| crystal | symmetry | case | method | remark | result |
|---|---|---|---|---|---|
| zinc-blende SiGe | F-43m | interstitial C, an ordered alloy, charge -1, Cs symmetry, local vibrational mode: the highest of 3 | RPBE at r2SCAN's lattice | - | harmonic wavenumber for a supercell of 64 lattice sites with single-k-point sampling 1030 cm-1 |
| gas-phase dissociative ionization e⁻ + SnMe(OH)2 → Sn(OH)2 + CH3⁺ + 2 e⁻ | - | - | CCSD(T)//ωB97X-D3(BJ) | not checked against measurements | thermochemical reaction threshold ΔE(0 K) 10.54 eV |
| H-covered Si(001)-2×1 with rebonded SB steps | - | reaction Si2H6(g) + H* → SiH3* + SiH4(g) (exchange with a surface group; the molecule's Si atom gives one of its own H atoms to the leaving group, and takes the surface's) at a surface Si atom that is rebonded to a step, 4.73 nm² cell | rev-vdW-DF2//r2SCAN+rVV10 | not checked against measurements | energy of adsorption before reaction, with negative values for bound states -0.39 eV; energy of reaction between isolated reactants and isolated products -0.32 eV; pre-desorption reaction energy, from separated reactants to adsorbed products -0.53 eV; desorption energy of the gaseous product 0.21 eV |
| baddeleyite-type hafnium oxide | - | Br substitutional on O, at the O site with 3 Hf neighbors (average distance 2.08 Å), spin moment 0 μB in the +1 charge state and 1 μB in the 0 charge state | DFT (r2SCAN) | this method missed its lab check | donor level (+/0) above Ev 4.39 eV; donor level (+/0) below Ec 0.19 eV |
| (0001) face of ruthenium with 25% of its hcp hollows filled by oxygen in a 2×2 superstructure | - | C atom (bonded to 2 H, C and Ru; one of 2 alike) of intact adsorbed tricarbonyl(2,3-dimethylbutadiene)ruthenium, coverage 0.99 × 10¹⁴ cm⁻² | RPBE ΔSCF on r2SCAN+rVV10 geometries | its lab check passed, but had no case like this; at best metastable, as a reacted form is lower | EB(C 1s) (EF = 0, calibrated to one experimental line) 283.75 eV |
| gaseous CoOCl2 | - | name: dichlorooxocobalt | ωB97M-V without VV10//ωB97X-D3(BJ) | - | permanent dipole moment (PDM) 0.48 D |
| amorphous mixed oxide of indium, gallium and zinc in the atomic proportions 2:1:2 | - | In atom (bonded to 6 O at 2.08 to 2.31 Å), melt-quench model no. 3, without defects | HSE06 on r2SCAN geometries | such values missed their lab check, which had only other elements; a learned potential made the glass | ¹¹⁵In quadrupolar coupling constant C_Q 127 MHz |
| the gas-phase reaction BF3(thf) → BF3 + THF | - | thf: tetrahydrofuran | r2SCAN-D4//PBE0-D3(BJ) | this method missed its lab check | BDE_298 72.6 kJ/mol |
| the gas-phase dissociative electron attachment e⁻ + Mo(EtCp) → Mo + EtCp⁻ | - | - | PBE0-D3(BJ)//ωB97X-D3(BJ) | not checked against measurements | thermochemical reaction threshold ΔE(0 K) 0.50 eV |
| low-density amorphous structure of InGaZnO4 at 4.75 grams per cubic centimetre | - | O atom (bonded to 2 In and 1 Ga at 1.86 to 2.16 Å), melt-quench model no. 8, without defects | LAK on r2SCAN geometries | such values missed their lab check; a learned potential made the glass | ¹⁷O C_Q 4.28 MHz |
| Nb | Im-3m | free-standing 1.41 nm thick (110) film, 6 atomic layers, 300 K, current along [1-1-1] | RPBE on rescaled r2SCAN geometries | not checked against measurements | Sharvin conductance per width GSh/W at a Fermi-level offset of -0.2 eV 27.6 G₀/nm; Sharvin conductance per width GSh/W at a Fermi-level offset of -0.1 eV 25.9 G₀/nm; Sharvin conductance per width GSh/W at a Fermi-level offset of +0.1 eV 23.9 G₀/nm; Sharvin conductance per width GSh/W at a Fermi-level offset of +0.2 eV 23.0 G₀/nm |
| gas-phase dissociation AlEt2Cl → AlEt2 + Cl | - | - | CCSD(T)//ωB97X-D3(BJ) | not checked against measurements | bond strength (BDE, 0 K) 5.27 eV |